compound, space group, case, functional, remark, result
α-cristobalite SiO2(101) slab terminated by 4.9 single Si–OH groups per nm² of surface, -, "etch step (*CH2)(*O)2SiF + H(g) → (*CH2)(*O)SiHF + *O• (H• breaking the Si-O back bond, from the Si side; CH2 in place of one of the site's O neighbours), 1.63 nm² surface cell", r2SCAN+rVV10, -, "highest occupied level of the slab relative to the vacuum level before reaction -8.18 eV; lowest unoccupied orbital energy of the initial slab on the absolute vacuum scale -1.49 eV; out-of-plane dipole change per cell with the reaction products still adsorbed (relative to the surface before reaction, positive outwards) 0.01 e Å"
monoclinic HfO2, P21/c, "Lu on Hf's site next to Si on Hf's site, charge 0, spin 1/2, about C1 symmetry, nucleus: O with 3 Hf at 2.05 to 2.12 Å, 2.72 Å from the atom with the most spin", hybrid DFT (HSE06), "a lower, rearranged state exists", ¹⁷O A-tensor eigenvalue of smallest magnitude -0.80 MHz; ¹⁷O HFC principal value A_ii (second largest in magnitude) -0.91 MHz; principal component of A(¹⁷O) with the largest absolute value -9.06 MHz; core contribution to the ¹⁷O Fermi contact term 2.09 MHz